Compound	Space group	Case	Functional	Remark	E_f [eV]
FrKCl2	R-3m	neutral Li interstitial, 28-atom cell, from the pure elements	DFT (LDA)	doubtful: it includes the strain energy of another functional's geometry	1.05
rhombohedral BaMg2Ag4Zn	R-3m, #166	Ba(i) (q = 0) defect, 32-atom cell, from the pure elements	r2SCAN+SOC	doubtful: it includes the strain energy of another functional's geometry	1.74
monoclinic NaLa2TlTe4	P2/m, #10	Cu(i) (q = 0) defect, 32-atom cell, from the pure elements	optB88-vdW	doubtful: it includes the strain energy of another functional's geometry	1.35
orthorhombic LaIr2Al3	Cmcm, #63	La(Ir) (q = 0) defect, 24-atom cell, from the pure elements	PET-MAD-S 1.6 (machine-learned potential)	-	4.28
W3SnS4Se4	Pm	neutral Sn-on-W antisite (next to 1 S and 5 Se), 24-atom cell, from the pure elements	hybrid DFT (HSE06)	doubtful: it includes the strain energy of another functional's geometry	4.32
tetragonal MgZr2Al	P4/mmm, #123	Vac(Zr) (q = 0) defect, 36-atom cell, from the pure elements	DFT (r2SCAN)	-	2.15
BaScP2O8	P-3m1	neutral Li interstitial, 36-atom cell, from the pure elements	DFT (LDA)	doubtful: it includes the strain energy of another functional's geometry	-4.73
tetragonal ordered GaAs0.25Sb0.75	P-4m2, #115	Cu(i) (q = 0) defect, 32-atom cell, from the pure elements	r2SCAN+SOC	doubtful: it includes the strain energy of another functional's geometry	1.75
rhombohedral CaB2NbO6	R-3, #148	Vac(Ca) (q = 0) defect, 40-atom cell, from the pure elements	DFT (r2SCAN)	-	3.20
Sn2Ge5Si9	P1	neutral Si vacancy (site 2 of 9), 32-atom cell, from the pure elements	PET-OMat-S (machine-learned potential)	-	1.61
orthorhombic Ga2Al5P7	Imm2, #44	Al(i) (q = 0) defect, 28-atom cell, from the pure elements	hybrid DFT (HSE06)	doubtful: it includes the strain energy of another functional's geometry	4.49
hexagonal CdTe	-	Vac(Te) (q = 0) defect, 36-atom cell, Te-rich	PET-OMat-S+D3(BJ) (machine-learned potential)	-	2.45
trigonal NbW2SnS8	P3m1, #156	Vac(S) (q = 0) defect (site 1 of 8), 36-atom cell, from the pure elements	optB88-vdW	doubtful: it includes the strain energy of another functional's geometry	4.01
SnGe2SiO8	P2/m	neutral Ge vacancy, 48-atom cell, from the pure elements	DFT (r2SCAN)	-	12.12
tetragonal Pd12CuSb3	P4/mmm, #123	Cu(Sb) (q = 0) defect (site 1 of 2), 32-atom cell, from the pure elements	DFT (r2SCAN)	-	1.51
monoclinic Zr2Pt3Si4	P21/c, #14	Si(Pt) (q = 0) defect (7-fold site), 36-atom cell, from the pure elements	DFT (r2SCAN)	-	2.26